Simulation summary

r²SCAN+rVV10 run on α-cristobalite SiO2(101) surface with 4.9 single silanol groups/nm², reaction Al-O-H* + AlMe3 → Al-O-AlMe2* + CH4 (next cycle's ligand exchange; following O-H* + AlMe3 → O-AlMe2* + CH4 and then O-AlMe2* + H2O → O-AlMe(OH)* + CH4 and then O-AlMe(OH)* + H2O → O-Al(OH)2* + CH4; the grafted Al is bonded to one O and one OH of the surface), in-plane supercell area of 1.63 nm² (remark: the reference surface relaxed to a lower form; the starting fragment isn't quite the equation's) finished: change in zero-point energy from the adsorbed initial state to the transition state = -0.11 eV, zero-point energy of the transition state relative to that of the isolated reactants = -0.04 eV, zero-point vibrational energy (ZPVE) correction to the adsorption energy prior to reaction = 0.08 eV, ZPE contribution to ΔE_rxn (separated products relative to separated reactants) = 0.02 eV